Computed values

An Al–Ti defect pair (Al_Hf–Ti_Hf) in monoclinic hafnia (charge 0, spin 1/2, about C1 symmetry, nucleus: O with 1 Al at 2.10 Å, 1 Ti at 2.24 Å and 1 Hf at 2.26 Å, with the most spin) was studied in PBEsol on HSE06 geometries (remark: a lower, rearranged state exists), where its isotropic ¹⁷O hyperfine coupling a equals -24.7 MHz, its axial ¹⁷O hyperfine coupling b (A∥ = a + 2b) equals -90.9 MHz, its quadrupole coupling eQVzz/h of ¹⁷O equals -8.85 MHz and its net spin on the atom (in its Voronoi cell) equals 0.634 electrons.